- monoclinic ZrO2 [P21/c], Pd on Zr's site, charge +1, spin 1/2, about C1 symmetry, nucleus: Zr with 7 O at 2.05 to 2.36 Å, 2.36 Å from the atom with the most spin: DD-PBE0 on HSE06 geometries (remark: hardly checked against measurements for such a metal; a lower, rearranged state exists; the isotropic part lacks core polarization) b(⁹¹Zr) (axial hf coupling, A∥ = a + 2b) 0.37 MHz